Calculated properties

When MnFe5Tl4 in P4/mmm, no. 123 is calculated with WC, the magnetization M is 1.29 μB per atom.

When ScZrBi in P4/nmm is calculated with vdW-DF3-opt2, the formation energy from the elements is -0.53 eV/atom.

When CuGa2PSe2 in I-4m2, no. 119 is calculated with HISS, the computed bandgap is 1.75 eV.

When Xe in P63/mmc is calculated with PET-OMat-S+D3(BJ) (machine-learned potential), the average volume per atom is 63.1 Å³/atom.

We ran HSE06 on Ag6Si2O7 in P2/c, no. 13 (remark: doubtful: the cell may not be fully relaxed) and found that its onset of the high-absorption region (α ≥ 10/μm) is 2.809 eV, its reflectance at 589 nm is 16.05 % and its extinction coefficient κ (λ = 589 nm) is 0.053.

We ran HSEsol on ErOH in F-43m and found that its maximum site-projected spin moment is 2.939 μB.

When KFeO3 in R-3, no. 148 is calculated with r2SCAN, the maximum site-projected spin moment is 2.512 μB.

When BaScAuTe3 in Cmcm, no. 63 ((001) in-plane biaxial strain of -2.4%) is calculated with PBEsol, the strain energy per atom is 11.19 meV atom⁻¹ and the mean in-plane normal stress in the tension-positive convention is -2.708 GPa.